GGA-PBEsol predicts that Cr2O3 (space group R-3c) (temperature: 300, grain: 20) (remark: without scattering by spins) has a largest eigenvalue of the κ_l tensor at room temperature (Peierls–Boltzmann equation, DFT-PBEsol) of 45.82 W/m-K, a directionally averaged isotopically pure lattice thermal conductivity κ_lat at room temperature from the Boltzmann transport equation with the PBEsol functional of 34.19 W/m-K, a PBEsol lattice thermal conductivity κ_a at room temperature from the Peierls–Boltzmann equation of 27.84 W/m-K, a lattice thermal conductivity along the b axis at room temperature from the Boltzmann transport equation with PBEsol of 27.84 W/m-K and a lattice thermal conductivity κ_l parallel to c at room temperature from Boltzmann transport calculations with the PBEsol functional of 45.82 W/m-K. Experimentally, it has a thermal conductivity of 33 W/(m K) (296 K, bulk) and a thermal conductivity of 0.04 W/(cm K) (solid near melting point).
GGA-PBEsol gives AlKO2 (space group Pna21) (temperature: 300) a largest eigenvalue of the κ_l tensor at room temperature (Peierls–Boltzmann equation, DFT-PBEsol) of 2.55 W/m-K, a directionally averaged isotopically pure lattice thermal conductivity κ_lat at room temperature from the Boltzmann transport equation with the PBEsol functional of 2.30 W/m-K, a τ_4ph⁻¹/τ_tot⁻¹ of heat-carrying modes (300 K, BTE, PBEsol) of 21.3 %, a Λ_50 (PBEsol phonon BTE, 300 K) of 2.2 nm, a PBEsol lattice thermal conductivity κ_a at room temperature from the Peierls–Boltzmann equation of 2.05 W/m-K and a lattice thermal conductivity along the b axis at room temperature from the Boltzmann transport equation with PBEsol of 2.55 W/m-K.
GGA-PBEsol gives Mg3N2 (space group R-3c) (temperature: 300) a largest eigenvalue of the κ_l tensor at room temperature (Peierls–Boltzmann equation, DFT-PBEsol) of 15.54 W/m-K, a directionally averaged isotopically pure lattice thermal conductivity κ_lat at room temperature from the Boltzmann transport equation with the PBEsol functional of 15.13 W/m-K, a τ_4ph⁻¹/τ_tot⁻¹ of heat-carrying modes (300 K, BTE, PBEsol) of 3.2 %, a Λ_50 (PBEsol phonon BTE, 300 K) of 35.9 nm, a PBEsol lattice thermal conductivity κ_a at room temperature from the Peierls–Boltzmann equation of 13.97 W/m-K and a lattice thermal conductivity along the b axis at room temperature from the Boltzmann transport equation with PBEsol of 13.97 W/m-K.
GGA-PBEsol gives Ag4Mn3O8 (space group P41212) (temperature: 300) (remark: without scattering by spins) a largest eigenvalue of the κ_l tensor at room temperature (Peierls–Boltzmann equation, DFT-PBEsol) of 0.90 W/m-K, a directionally averaged isotopically pure lattice thermal conductivity κ_lat at room temperature from the Boltzmann transport equation with the PBEsol functional of 0.89 W/m-K, a PBEsol lattice thermal conductivity κ_a at room temperature from the Peierls–Boltzmann equation of 0.90 W/m-K, a lattice thermal conductivity along the b axis at room temperature from the Boltzmann transport equation with PBEsol of 0.90 W/m-K and a lattice thermal conductivity κ_l parallel to c at room temperature from Boltzmann transport calculations with the PBEsol functional of 0.85 W/m-K.